r2SCAN+U predicts that interstitial Mg in BaDyFe4O7 in P1 (remark: 4f moments left out) has an intercalation voltage for one added Mg atom of 0.18 V, a volume change on inserting one Mg atom of 21.5 Å3 and a ΔM$_{tot}$ of the cell on adding one Mg atom of -2 Bohr magnetons.